First-principles data

DFT-HSE06 predicts that Li2SnF6 (lithium hexafluorostannate) [P321, #150] (remark: doubtful: it includes the strain energy of another functional's geometry) has an E_f of -2.8 eV/atom. DFT-r2SCAN gives PbSi4C [P3m1, #156] (remark: doubtful: it includes the strain energy of another functional's geometry) an E_f of 0.3 eV/atom. MACE-MPA-0 (machine-learned potential) predicts that Hf3NbCu4 [P4/mmm, #123] has an E_f of 0.0 eV/atom. PET-MAD-S 1.6 (machine-learned potential) gives TlPbI3 [Pnma] an E_f of -0.9 eV/atom. DFT-PBEsol gives MgMn2B2 [I4/mmm, #139] an E_f of -0.1 eV/atom. LAK predicts that CoCuAl6 [P-6m2, #187] (remark: doubtful: it includes the strain energy of another functional's geometry) has an E_f of -0.1 eV/atom. DFT-PBEsol gives La2AgHg [Fm-3m] an E_f of -0.4 eV/atom. DFT-PBEsol gives La10Ag8ZnAu [I4/mmm, #139] an E_f of -0.3 eV/atom. DFT-PBEsol gives AgTi7 [Fm-3m, #225] an E_f of 0.1 eV/atom. PET-OMat-S (machine-learned potential) gives V5Al2C3 [R-3m, #166] an E_f of -0.6 eV/atom. DFT-PBEsol predicts that SrAu5 [P6/mmm, #191] has an E_f of -0.4 eV/atom. DFT-r2SCAN predicts that Mn6O [P-31m] (remark: doubtful: a missing or small moment may come from starting with too little spin, or none) has an E_f of 0.2 eV/atom.